First-principles data

* cubic yttrium sesquioxide, Ti on the Y site, charge +2, spin 1/2, on the Y site with 6 O at a mean 2.28 Å, about C1 symmetry, nucleus: Y with 6 O at 2.21 to 2.40 Å, 2.25 Å from the atom with the most spin: PBEsol on HSE06 geometries (remark: the isotropic part lacks core polarization) A_iso(⁸⁹Y) 6.72 MHz, ⁸⁹Y uniaxial hyperfine constant (A∥ − a_iso)/2 0.11 MHz